DFT results

HISS predicts that a Si-site vacancy close to the interface of a HfO2/SiO2 bilayer on Si(110) (2.7 Å into the Si from interface 4, the lower (110) face of Si against SiO2, at a site bonded to 4 Si, Fermi level at the VBM of Si, against Si) (remark: one site in one model; a nearby site is lower; a lower state of another sort isn't counted; not checked against measurements) has a formation energy (charge 0) of 3.63 eV.